Calculated properties

We ran ωB97M-V//r2SCAN+rVV10 on the etch reaction 1/2 Al2O3(s) + 3 HCl(g) + TMEDA(g) → AlCl3(TMEDA)(g) + 1.5 H2O(g) (TMEDA = tetramethylethylenediamine) of bulk Al2O3 [R-3c] (remark: only r2SCAN+rVV10 has a lab check's verdict) and found that its overall energy of reaction per atom etched is -0.36 eV. We ran rev-vdW-DF2//r2SCAN+rVV10 on the reaction Al* + 3 F* + HCOOH(g) → AlF2(HCOO)(g) + HF(g) at the added Al atom (originally bonded to 5 F) on α-AlF3(01-12) carrying one AlF3 adspecies (1.92 nm² surface cell) (remark: r2SCAN+rVV10 missed its lab check on which materials etch) and found that its overall energy of reaction per atom etched is 2.59 eV. When the reaction Zr* + 4 F* + 3 HCOOH(g) → Zr vacancy + ZrF(HCOO)3(g) + 3 HF(g) at a top Zr atom (originally bonded to 6 F) on (100) face of β-ZrF4 (1.54 nm² surface cell) is calculated with rev-vdW-DF2//r2SCAN+rVV10 (remark: r2SCAN+rVV10 missed its lab check on which materials etch), the overall energy of reaction per atom etched is 3.29 eV. We ran RPBE//r2SCAN+rVV10 on the etch reaction LaF3(s) + 2 iPrOH(g) → LaF(OiPr)2(g) + 2 HF(g) of LaF3 (bulk) [P-3c1] (remark: only r2SCAN+rVV10 has a lab check's verdict) and found that its overall energy of reaction per atom etched is 3.78 eV. We ran r2SCAN+rVV10 on the reaction Ga* + 3 F* + HCl(g) → GaF2Cl(g) + HF(g) at the added Ga atom (originally bonded to 6 F) on GaF3(01-12) plus one GaF3 unit (2.01 nm² surface cell) (remark: this method missed its lab check on which materials etch) and found that its overall energy of reaction per atom etched is 2.58 eV. We ran r2SCAN+rVV10 on the reaction Zr* + 4 F* + 3 HI(g) → Zr vacancy + ZrFI3(g) + 3 HF(g) at a top Zr atom (originally bonded to already come out onto the surface, 6.4 Å from its site, and has 6 F) on fluorinated monoclinic ZrO2(-111), with 18.0 F per nm² (in a rebuilt form of the surface, 1.33 nm² cell) (remark: this method missed its lab check on which materials etch; the surface has many rebuilt forms, and lower ones may exist; the surface is metastable, as it has a lower form) and found that its overall energy of reaction per atom etched is 3.41 eV. We ran r2SCAN+rVV10 on the reaction Zr* + 4 F* + CO(g) → Zr vacancy + ZrF4(CO)(g) at a top Zr atom (originally bonded to 6 F) on β-ZrF4(100) (1.54 nm² cell) (remark: not checked against measurements) and found that its overall energy of reaction per atom etched is 3.11 eV. When the reaction Hf* + 4 F* + 2 HI(g) → Hf vacancy + HfF2I2(g) + 2 HF(g) at a top Hf atom (originally bonded to 5 F and 1 O) on amorphous HfO2 (6.7 F nm⁻²) (1.19 nm² surface cell) is calculated with rev-vdW-DF2//r2SCAN+rVV10 (remark: r2SCAN+rVV10 missed its lab check on which materials etch; one patch of a glass that a learned potential made; the surface is metastable, as it has a lower form), the overall energy of reaction per atom etched is 4.13 eV.